Crystal  Symmetry  Theory  Result
BeHg2Te3  Cmc2_1, orthorhombic  PET-OMat-S+D3(BJ) (machine-learned potential)  bulk modulus K 46 GPa
Rb5NaH6  P-62m, hexagonal  DFT-PBEsol  theoretical E_g 2.5 eV